DFT results

non-crystalline InGaZnO<sub>4</sub>, In atom (bonded to 6 O; 3.63 Å from the defect) at interstitial H (charge +1; as a hydroxyl; nearest metals In at 2.6 Å, In at 2.7 Å, Ga at 3.0 Å, Ga at 3.0 Å and Zn at 3.4 Å) by r²SCAN (remark: not checked against measurements; a learned potential made the glass; without the cell's charged background, about 0.2 eV higher per unit of positive charge; with the core hole its sign may differ) -> initial-state In 1s binding-energy shift (relative to its element's mean in the defect-free film) -0.37 eV, initial-state In 1s binding-energy shift (relative to the same atom without the defect) -0.05 eV